Computed values

Within r2SCAN, an O atom (bonded to 4 In; 2.94 Å from the defect) at an O vacancy (charge 0; the missing O was bonded to 3 In; nearest metals In at 1.8 Å, In at 2.0 Å, In at 2.5 Å, Zn at 3.4 Å and Ga at 3.5 Å) in amorphous In-Ga-Zn-O (In:Ga:Zn = 2:3:1) (remark: not checked against measurements; a learned potential made the glass; with the core hole its sign may differ) is found to have an initial-state O 1s binding-energy shift (relative to its element's mean in the defect-free film) of -0.35 eV and an initial-state O 1s binding-energy shift (relative to the same atom without the defect) of 0.10 eV.
gaseous HfMe4 (name: tetramethylhafnium) was studied in binary-encounter-Bethe (BEB) theory on G0W0 levels//ωB97X-D3(BJ) (remark: not checked against measurements), where its peak total electron-impact ionization cross section equals 18.8 Å² and its electron energy at the peak of the ionization cross section equals 68 eV.
the decomposition of CHCHCHCHCCHCH* into CHCHCCHCHCHC* and H* over Ni/Si-terminated NiSi(010) (lattice constants ordered b < a < c) was studied in RPBE//rev-vdW-DF2, where its activation barrier from the adsorbed reactant equals 1.03 eV.
Within r²SCAN+rVV10, an Ir monomer on Pt(100) (remark: functionals disagree on its spin) is found to have an energy change on exchange with a surface atom of -0.343 eV.
Within r²SCAN+rVV10 on rescaled r²SCAN geometries, Pᵢ in ZrSi₂ (zirconium silicide) [Cmcm] (another low site, P takes a site of Si and pushes that atom out, P next to 3 Si and 4 Zr, host Si displaced off the lattice sites, 0.36 Å from the nearest ideal Si site) (remark: not checked against measurements) is found to have a relative energy (above r2SCAN's most stable site, which has P next to 3 Si and 4 Zr, host Si displaced off the lattice sites; without zero-point energy) of 0.08 eV.
Within r²SCAN+rVV10//rev-vdW-DF2, HI* dissociation into H* and I* on C₂H₅-covered Ru(0001) (C₂H₅ coverage 5.9 nm⁻²) (1.02 nm² cell) (remark: not checked against measurements) is found to have a reaction energy (each species adsorbed separately) of -2.33 eV.
Within r²SCAN with semicore states, an O atom (bonded to 1 In and 2 Ga at 1.85 to 2.17 Å) in amorphous In-Ga oxide (In:Ga = 2:1) (defect-free, quenched sample 6) (remark: such values missed their lab check; a learned potential made the glass) is found to have a quadrupole coupling C_Q of ¹⁷O of 5.85 MHz.
Ti(OiPr)4 adsorbed on bare MgO(100) (coverage 0.57 per nm², intact) was studied in HSE06-D3//r²SCAN+rVV10 (remark: not checked against measurements), where its adsorption energy (negative if bound) equals -3.03 eV.
the reaction Ir(hfac)(CO)2(g) + 1/2 SiH(CH3)3(g) → Ir(s) + 1/2 Si(CH3)3(OC(CF3)(CHC(CF3)(O)))(g) + 1/2 Hhfac(g) + 2 CO(g) (Hhfac: hexafluoroacetylacetone (enol), hfac: hexafluoroacetylacetonate) was studied in ωB97M(2) with measured sublimation enthalpies (remark: the same calculation in ωB97M-V missed its lab check), where its reaction enthalpy at 298 K equals 0.90 eV.
Within DD-PBE0 on HSE06 geometries, the (B_Si + B_Si) complex in β-SiC (3C polytype, charge -1, spin 1/2, about Cs symmetry, nucleus: B with 3 C at 1.65 to 1.66 Å, part of the defect, 2.48 Å from the atom with the most spin) is found to have an isotropic ¹¹B hyperfine coupling a of -2.07 MHz, an axial ¹¹B hyperfine coupling b (A∥ = a + 2b) of 3.66 MHz, a quadrupole coupling eQVzz/h of ¹¹B of 3.71 MHz and a net spin on the atom (in its Voronoi cell) of 0.054 electrons.
Within r²SCAN+rVV10, the reaction Si-N + HCl → Si-Cl + H-N of one molecule with one Si-N bond in silicon-rich hydrogenated amorphous silicon nitride (SiN:H) with 13% H (modelled as Si52N56H16) (at one 1.71 Å bond picked as typical, with the attacked Si bonded to 4 N, and the leaving N to 3 Si at angles of 105° and 117° to the bond) (remark: barely checked against measurements; the glass is a bond-switching model; probably about 0.2 eV too low, to judge by coupled cluster on molecules; the attacked bond doesn't fully break) is found to have a transition-state energy (relative to the free gas and the empty glass) of 2.25 eV and an activation barrier (from the molecule's lowest state beside the bond) of 2.33 eV.
Within transition-state theory on HSE06-D3(BJ)//r²SCAN+rVV10 with a ωB97M-V cluster correction, the reaction O-H* + SiH3Me → O-SiH2Me* + H2 (first ligand exchange) on (101) face of α-cristobalite (SiO₂) bearing 4.9 single silanols (≡Si–OH) per square nanometre (1.63 nm² cell) (remark: r2SCAN+rVV10 missed its lab check on barriers) is found to have a log10 of the rate constant of crossing the barrier in s⁻¹ (from the adsorbed state, 300 °C) of -3.5 and a log10 of the rate constant of crossing the barrier in s⁻¹ (from the adsorbed state, 400 °C) of -1.3.
Within DD-PBE0 on HSE06 geometries, the (Ti_Hf + V_O) complex in ferroelectric orthorhombic HfO₂ (charge +1, spin 1/2, on the O site with 4 Hf at a mean 2.18 Å, about C1 symmetry, nucleus: Ti with 6 O at 1.91 to 2.30 Å, part of the defect and with the most spin) (remark: the electron may be partly the host's own) is found to have a net spin on the atom (in its Voronoi cell) of 0.858 electrons.
Within LAK on r²SCAN geometries, a Zn atom (bonded to 4 O at 1.90 to 2.20 Å) in amorphous In-Ga-Zn-O (In:Ga:Zn = 1:1:2) (defect-free, quenched sample 8) (remark: such values missed their lab check; a learned potential made the glass; the sign means little, as η is near 1) is found to have a quadrupole coupling C_Q of ⁶⁷Zn of 29.0 MHz.
Within HSE06 on r²SCAN geometries, a Zn atom (bonded to 4 O; 2.49 Å from the defect) at an O vacancy (charge +2; the missing O was bonded to 2 In and 2 Zn; nearest metals In at 2.2 Å, Zn at 2.2 Å, In at 2.4 Å, Zn at 2.5 Å and Zn at 3.2 Å) in amorphous In-Zn oxide (In:Zn = 1:5) (remark: such values missed their lab check; a learned potential made the glass; the structure isn't a minimum in HSE06) is found to have a quadrupole coupling C_Q of ⁶⁷Zn of 24.2 MHz.
Within DD-PBE0 on HSE06 geometries, the (Hf_Al + O_N) complex in wurtzite AlN [P6₃mc] (charge +1, spin 1/2, about C1 symmetry, nucleus: Al with 3 N at 1.89 to 1.90 Å and 1 O at 2.02 Å, 2.97 Å from the atom with the most spin) (remark: the isotropic part lacks core polarization) is found to have an isotropic ²⁷Al hyperfine coupling a of 86.3 MHz and an axial ²⁷Al hyperfine coupling b (A∥ = a + 2b) of 14.1 MHz.
Within PBEsol on HSE06 geometries, the (Mg_In + V_P) complex in zinc-blende InP [F4̄3m] (charge +1, spin 1/2, about C3v symmetry, nucleus: P with 4 In at 2.55 to 2.56 Å, 6.31 Å from the atom with the most spin, mean of 6 alike) (remark: this charge is never the stable one; the isotropic part lacks core polarization; in a test radical the isotropic part was over 25% off the all-electron value) is found to have an isotropic ³¹P hyperfine coupling a of 16.0 MHz and an axial ³¹P hyperfine coupling b (A∥ = a + 2b) of 1.40 MHz.
The (Ta_Zr + V_O) complex in monoclinic ZrO₂ (charge 0, spin 1/2, on the O site with 4 Zr at a mean 2.21 Å, about C1 symmetry, nucleus: Zr with 7 O at 2.04 to 2.27 Å, 3.58 Å from the atom with the most spin) was studied in HSE06 (remark: hardly checked against measurements for such a metal; the isotropic part lacks core polarization), where its axial ⁹¹Zr hyperfine coupling b (A∥ = a + 2b) equals 0.45 MHz.
layered hexagonal (held flat) AlN with Mg on 16.7% of the cation sites and Si on 16.7% of the cation sites (clamped to the wurtzite phase's (0001) plane at +2% biaxial strain, one quasi-random Al32Mg8Si8N48 cell) was studied in r²SCAN+rVV10 (remark: the same calculation in HSE06 missed its lab check), where its computed band gap (counting any defect levels) equals 3.52 eV.
The etch step (*N)2(*NH)SiF + HF(g) + NH3(g) → (*N)(*NH)SiF2 + *NH + NH3(g) (HF breaking the Si-N back bond (to *N), with NH3 as the proton's relay) on β-Si₃N₄(0001) with surface densities of 6.0 NH₂/nm² and 6.0 NH/nm² (1.50 nm² cell) was studied in transition-state theory on r²SCAN+rVV10 (remark: this method missed its lab check on barriers; a higher saddle may lie on the way; the saddle covers only a later part of the step), where its log10 of the rate constant of crossing the barrier in s⁻¹ (from the adsorbed state, 25 °C) equals -8.9, its log10 of the rate constant of crossing the barrier in s⁻¹ (from the adsorbed state, 250 °C) equals 0.3 and its log10 of the rate constant of crossing the barrier in s⁻¹ (from the adsorbed state, 600 °C) equals 5.3.
Within PBE0-D3(BJ)/SMD//B3LYP-D4, the Ge(GeH₃)₃-GeH₃ germanium cluster model with its Ge-Ge bond oxidized by peroxyacetic acid and HF in aqueous solution (3 further explicit waters, etchant at 1 mol/L, its parts already together, one-step oxidation) (remark: this method missed its lab check; the change with temperature is unreliable; B3LYP-D4 and ωB97M-V disagree, so the saddle may be misplaced; ωB97M-V's barriers for Ge and SiGe are far above those from measured etch rates) is found to have a log10 of the Eyring rate per bond in s⁻¹ (80 °C, 1 mol/L of preassociated etchant) of -7.9.
Within PBEsol, a single Rh adatom at a type-A step edge (square microfacet) of Ag(111) (remark: the same calculation in r2SCAN+rVV10 missed its lab check on metal adatoms; the adatom is metastable, as it's lower once it enters or rearranges the surface) is found to have an adsorption energy at the step's foot, from the free atom (negative if bound) of -4.613 eV.
An ordered monolayer of the carboxylic acid C5H10O2 (R-COOH → RCOO* + ½ H2, R = butyl) on bare θ-TaN(0001), ending in Ta (3.84 molecules per nm², 2 per cell) was studied in BEEF-vdW on rev-vdW-DF2 geometries (remark: not checked against measurements; the uncoated surface has a lower, rebuilt form; a carboxylate has bent over, and binds through its carbon too), where its reaction energy per molecule (from the uncoated surface and the gas, negative if favourable) equals -2.92 eV.
layered hexagonal GaN alloyed with Zn and Ti (16.7% and 16.7% of the cation sublattice, respectively), flat layers imposed (clamped to the wurtzite phase's (0001) plane at +2% biaxial strain, one quasi-random Ga32Zn8Ti8N48 cell) was studied in HSE06 on r²SCAN+rVV10 geometries (remark: this method missed its lab check), where its computed band gap (counting any defect levels) equals 2.16 eV.
Within PBEsol ΔSCF on r²SCAN+rVV10 geometries, a C atom (bonded to 3 H and N; C-N 1.46 Å; one of 5 alike) of intact adsorbed SiH(NMe2)3 on TiSi₂(001) (Strukturbericht C54, clean surface) (coverage 0.64 per nm²) (remark: its lab check passed, but had no case like this; the thin slab distorts; the surface is metastable, as it has a lower form; the hole is probably overscreened in this small cell) is found to have a core-level C 1s binding energy (from the Fermi level, calibrated to one measured line) of 286.34 eV.
Within rev-vdW-DF2, solid Hf(C17H29)(C7H7) (C17H29 has SMILES CC(C)(C)c1cc(C(C)(C)C)[c-](C(C)(C)C)c1, C7H7 has SMILES C1=CC=C[CH-]C=C1) (molecular crystal, space group P21/c, 4 formula units per primitive cell, hypothetical packing copied from the Zr analogue) is found to have a density of 1.619 g/cm³ and a lattice constant along the unique axis of 20.873 Å.
The recoil ejection of GeHSiCl3 from the surface of H-passivated Si₀.₅Ge₀.₅(100)-2×1 (one H on every dimer atom) after an uptake of 3.3 HCl/nm² (kick along the outward normal to the group GeHSiCl3 as a whole, which has 1 Ge-Ge and 1 Ge-Si bonds to the surface and whose Ge lies 3.46 Å below the highest atom, 1.22 nm² cell at 0 K) was studied in r2SCAN, where its length of its Ge-Ge bond to the surface (before the kick) equals 2.44 Å, its length of its Ge-Si bond to the surface (before the kick) equals 2.40 Å, its Ge-Si bond length within the group (before the kick) equals 2.38 Å, its Ge-H bond length within the group (before the kick) equals 1.55 Å, its mean Cl-Si bond length within the group (before the kick) equals 2.05 Å and its total Bader charge of the group (before the kick) equals -0.18 e.
Within ωB97M-V/SMD//B3LYP-D4, the second intermediate in the aqueous cleavage of the Si-Si bond of SiF3-SiH3 (a cluster model of silicon) by water (helped by NH3) (3 further explicit waters, etchant at 1 mol/L, associative path; at this point: with the bond broken and a new group on the center) is found to have an intrinsic atomic orbital charge on the central Si of 2.11 e, an intrinsic atomic orbital charge on the leaving Si of -0.29 e and a Si-O Wiberg bond order (new bond) of 0.87.
P42/nmc-phase Hf₀.₅Zr₀.₅O₂ whose cation sites are 12.5% Gd and whose O sites are 3.12% vacant, the vacancies compensating the dopant (clamped to the polar phase's (001) plane at -2% biaxial strain, in its own lowest orientation, one quasi-random Hf14Zr14Gd4O62 cell) was studied in HSE06 on r²SCAN+rVV10 geometries (remark: not checked against measurements; the tetragonal cell is distorted, and is tetragonal only on average; nearer to cubic than to tetragonal; 4f levels left out), where its highest filled level relative to the polar Pca21 film's (aligned at the anions) equals 0.06 eV and its lowest empty level relative to the polar Pca21 film's (aligned at the anions) equals 0.20 eV.
Potassium impurity atoms dissolved in Mo₃Si (molybdenum silicide) [Pm3̄n] (rich limits set by the pure elements or spontaneous vacancies, ignoring other compounds) was studied in optB86b-vdW on r²SCAN geometries (remark: the same calculation in r2SCAN missed its lab check), where its equilibrium activation energy of diffusion by Mo vacancies, from its most stable site (Mo-rich) equals 4.09 eV and its equilibrium activation energy of diffusion by Mo vacancies, from its most stable site (Si-rich) equals 3.68 eV.
Within LAK ΔSCF on r²SCAN geometries, an O atom (neighbours Ga at 1.87 Å (which has 4 O), Zn at 2.03 Å (4 O), In at 2.06 Å (3 O), Zn at 2.17 Å (4 O); 3.27 Å from the defect) at an O vacancy (charge +2; the missing O was bonded to 2 In and 2 Zn; nearest metals In at 2.4 Å, In at 2.4 Å, Zn at 2.6 Å, Zn at 3.4 Å and Zn at 3.5 Å) in amorphous In-Ga-Zn oxide (In:Ga:Zn = 2:1:3) (remark: not checked against measurements; a learned potential made the glass; without the cell's charged background, about 0.2 eV higher per unit of positive charge) is found to have a core-level O 1s binding-energy shift (relative to its element's mean in the defect-free film) of 1.16 eV.
A freestanding (101̄0) thin film (t = 3 nm) of intermetallic Pd₂Al₃ [P3̄m1] (25 atomic layers, both faces Al-terminated, 300 K, current along [1-210]) was studied in RPBE on rescaled r²SCAN geometries (remark: not checked against measurements), where its ballistic conductance per width equals 18.3 G₀/nm, its ballistic conductance per cross-sectional area equals 0.467 ×10¹⁵ S/m², its ratio to the bulk's ballistic conductance per area equals 0.856 and its ratio to the bulk's conductivity (at the same constant relaxation time) equals 0.720.